First-principles data

VBO<sub>4</sub> (space group #82) was studied in DFT (r2SCAN), where its density equals 2.49 g/cm3, its decomposition energy (negative if stable) equals 16 meV per atom and its energy of cohesion equals 6.16 eV per atom.
Within r2SCAN+rVV10, In<sub>4</sub>Se<sub>2</sub>S (space group #58) is found to have a density of 5.71 g/cm3, a decomposition energy (negative if stable) of 19 meV per atom and an energy of cohesion of 3.28 eV per atom.
MoU<sub>2</sub> (space group #191) was studied in DFT (LDA), where its density equals 18.31 g/cm3, its decomposition energy (negative if stable) equals 26 meV per atom and its electronic density of states at the Fermi level N(E<sub>F</sub>) equals 1.32 per eV per atom.
LaAg6Cd5 (space group I41/a) was studied in DFT (r2SCAN), where its density equals 8.99 g/cm3, its decomposition energy (negative if stable) equals 24 meV per atom, its energy of cohesion equals 2.36 eV per atom and its electronic density of states at the Fermi level N(E<sub>F</sub>) equals 0.43 per eV per atom.
Na3Li3Sb2F12 (space group Ia-3d) was studied in rev-vdW-DF2, where its density equals 3.40 g/cm3 and its decomposition energy (negative if stable) equals 55 meV per atom.
Within DFT (r2SCAN), CaBeGe (space group P63/mmc) is found to have a density of 3.47 g/cm3, a decomposition energy (negative if stable) of 22 meV per atom, an energy of cohesion of 3.74 eV per atom and an electronic density of states at the Fermi level N(E<sub>F</sub>) of 0.28 per eV per atom.
Within DFT (r2SCAN), ReWCaCsO<sub>8</sub> (space group #13) is found to have a density of 5.72 g/cm3, a decomposition energy (negative if stable) of 50 meV per atom and an energy of cohesion of 5.83 eV per atom.
Pb<sub>2</sub>CsF<sub>6</sub> (space group #225) was studied in r2SCAN+rVV10, where its density equals 5.54 g/cm3, its decomposition energy (negative if stable) equals 147 meV per atom, its energy of cohesion equals 3.87 eV per atom and its electronic density of states at the Fermi level N(E<sub>F</sub>) equals 0.16 per eV per atom.